Formula, Symmetry, System, experiment, Theory, Result
C40 NbSi2, P6222, dilute In solute, -, r²SCAN, enthalpy of dissolution per In atom 1.43 eV; enthalpy of solution of In at saturation 1.43 eV; In impurity relaxation volume Ω_rel 9.5 Å^3
(021) C49 HfSi2 surface, -, -, HfSi2 (Cmcm): work function 4.51 eV (298 K), PBEsol, work function φ 4.77 eV
rhombohedral Ba4HfO6, #167, B_i center, -, r²SCAN, interstitial boron binding energy -2.59 eV; ΔV on adding one B atom 18.2 Å^3; change in total cell magnetisation on addition of one boron atom 1 μB
hexagonal LuAl3C3, #194, -, -, r²SCAN, ρ 5.73 g cm⁻³; energy relative to competing phases -85 meV/atom; E_coh 5.89 eV/atom
tetragonal Hg2GeTe4, #121, -, -, r2SCAN+rVV10, net spin moment 0.00 μB per atom
triclinic Cs8MnAu8I15Br8, #1, -, -, HSEsol, volume 38.8 Å^3/atom
cubic Gd2OsAg, #225, He_i center, -, r²SCAN, interstitial helium binding energy -2.63 eV; ΔV on adding one He atom 10.1 Å^3; change in total cell magnetisation on addition of one helium atom -0.05 μB
rhombohedral Sc3SbTe2, #166, -, -, r2SCAN+rVV10, shear modulus 41 GPa; modulus of elasticity in tension 103 GPa
triclinic Ag8MnAs7Se16, #2, -, -, r2SCANh, volume 23.0 Å^3/atom
(30-1) monoclinic SnH4 surface, #15, -, -, r2SCAN+rVV10, surface energy σ 0.09 J/m^2
tetragonal Sc2Fe, #139, spin-paired calculation, -, r²SCAN, ρ 4.34 g cm⁻³; E_coh 4.21 eV/atom; DOS at the Fermi level 0.296 per eV per atom
hexagonal Zr5Sb3As, #193, -, -, r²SCAN, ΔE_f -0.94 eV/atom
(110) orthorhombic ErPd2Ge surface, #62, -, -, r²SCAN, work function φ 4.25 eV
NbNi4, Imma, "(001) surface, no spin", -, r²SCAN, surface energy σ 2.46 J/m^2
(111) tetragonal HfCuGe2 surface, #129, -, -, r²SCAN, surface energy σ 1.57 J/m^2
orthorhombic CaYBiSe4, #62, -, -, HSE06, calculated band gap 2.35 eV